Simulation summary

With r2SCAN, we obtain for orthorhombic Sr-Ag-Zn compound Sr2AgZn in Amm2, #38 a room-temperature resistivity of 24.5 μΩ·cm.

Calculations on rhombohedral Ti4WMo3C4 (titanium tungsten molybdenum carbide) in R3m, #160 with PET-MAD-S 1.6 (machine-learned potential) (remark: doubtful: the cell is unstable against strain in DFT) yield a G_H of 90.25 GPa, a Young's modulus E in the Hill approximation of 237.8 GPa, a c11 of 364.0 GPa, a c12 of 158.5 GPa, a c13 of 133.2 GPa and a c33 of 377.6 GPa.